Computed values

Pb4SiGe3 (Pmm2) / hybrid DFT (HSE06) (remark: doubtful: it includes the strain energy of another functional's geometry) / ΔHf 0.27 eV atom⁻¹
Ni7PtCoFe3 (Pmmm) / SevenNet-0 (machine-learned potential) / ΔHf -0.03 eV atom⁻¹
Pt4Co4Ga (I4/mmm) / MACE-MPA-0 (machine-learned potential) / ΔHf -0.17 eV atom⁻¹
Fe5Al2C3 (R-3m) / DFT (r2SCAN) / ΔHf 0.16 eV atom⁻¹